Simulation summary

Task: estimate the r2SCAN+D4, for the best-conducting or the mean polarisation result for HfSbTe [Immm] (wavelength: 633, thickness: 10).
Answer: lowest plasmon resonance energy (max-conductivity or avg. polarization) 18.39 eV

Q: What does r2SCAN+rVV10, for the best-conducting or the mean polarisation give for Ni4YB [P6/mmm]?
A: The lowest plasmon resonance energy (max-conductivity or avg. polarization) is 12.13 eV.